Computed values

Compound	System	Functional	Remark	Result
α-cristobalite SiO2(101) with 4.9 single silanols per nm²	reaction O-BCl2* + H2O2 → O-BCl(OOH)* + HCl (co-reactant's ligand exchange; following O-H* + BCl3 → O-BCl2* + HCl; the grafted B is bonded to one O of the surface), 1.63 nm² cell	transition-state theory on rev-vdW-DF2//r2SCAN+rVV10	r2SCAN+rVV10 missed its lab check on barriers; the products lie above the transition state	log10 of the gas-surface reaction rate per available site (s⁻¹) at a reactant partial pressure of 1 Torr and 300 °C 4.4; log10 of the gas-surface reaction rate per available site (s⁻¹) at a reactant partial pressure of 1 Torr and 400 °C 3.7; decadic logarithm of the unimolecular rate constant (s⁻¹) for reaction of the adsorbed complex at 100 °C 9.9; decadic logarithm of the unimolecular rate constant (s⁻¹) for reaction of the adsorbed complex at 200 °C 10.5; decadic logarithm of the unimolecular rate constant (s⁻¹) for reaction of the adsorbed complex at 300 °C 10.8; decadic logarithm of the unimolecular rate constant (s⁻¹) for reaction of the adsorbed complex at 400 °C 11.0
Ge(100)-(2×1) with one SH and one H on each dimer, all SH on the same side of the dimer row	etch step (*Ge)2(*GeH)Ge(SH) + H2O(g) → (*Ge)2(*GeH)Ge(OH) + H2S(g) (H2O replacing SH), initial geometry of the site Ge: Ge–S 2.26 Å, Ge–Ge 2.45, 2.46 and 2.50 Å, 1.28 nm² in-plane cell	transition-state theory on rev-vdW-DF2//r2SCAN+rVV10	r2SCAN+rVV10 missed its lab check on barriers	base-10 logarithm of the forward rate per unoccupied site in s⁻¹, from the gas at 1 Torr, 25 °C -10.5; base-10 logarithm of the forward rate per unoccupied site in s⁻¹, from the gas at 1 Torr, 250 °C -5.2; base-10 logarithm of the forward rate per unoccupied site in s⁻¹, from the gas at 1 Torr, 600 °C -2.3; common logarithm of the elementary-step rate constant in s⁻¹ at 25 °C, referenced to the adsorbed state -6.2; common logarithm of the elementary-step rate constant in s⁻¹ at 250 °C, referenced to the adsorbed state 1.4; common logarithm of the elementary-step rate constant in s⁻¹ at 600 °C, referenced to the adsorbed state 5.5
H-terminated Si(001)-(2×1) with rebonded SB steps	reaction Ge2H6(g) + H* → GeH3* + GeH4(g) (exchange with a surface group; the molecule's Ge atom gives one of its own H atoms to the leaving group, and takes the surface's) at a surface Si atom that is rebonded to a step, surface supercell of 4.73 nm²	transition-state theory on rev-vdW-DF2//r2SCAN+rVV10	not checked against measurements	log10 of the rate in s⁻¹ per unoccupied site for gas-phase reactant at 1 Torr crossing the barrier at 400 °C -4.6; log10 of the rate in s⁻¹ per unoccupied site for gas-phase reactant at 1 Torr crossing the barrier at 600 °C -2.7; log10 of the rate in s⁻¹ per unoccupied site for gas-phase reactant at 1 Torr crossing the barrier at 800 °C -1.4; log10 of the rate in s⁻¹ per unoccupied site for gas-phase reactant at 1 Torr crossing the barrier at 1000 °C -0.6; log k (base 10, s⁻¹) referenced to the adsorbed state, T = 400 °C 3.4; log k (base 10, s⁻¹) referenced to the adsorbed state, T = 600 °C 5.8